| formula | space group | case | method | result |
|---|---|---|---|---|
| Co2NiSi6 (11-20) surface | P-3m1 | 7.5 Å thick film | PBEsol | density of states N(E) averaged over approximately E_F ± 0.2 eV 0.525 states/eV per atom |
| Ti2GeSi3 | C2 | - | PBE | density of states N(E) averaged over approximately E_F ± 0.4 eV 0.366 states/eV per atom |
| K2NiF4-type potassium tetrafluoromanganate(II) | - | (001)-oriented surface, 13.1 Å thick film | LDA | computed band gap 1.03 eV |
| NaCuO2 | C2/m | (010) surface, 6.9 Å film | PBE | average nearest-neighbor distance 1.863 Å; vertical distance between the film's topmost and bottommost nuclei 6.106 Å; shortest interatomic distance d_min 1.427 Å |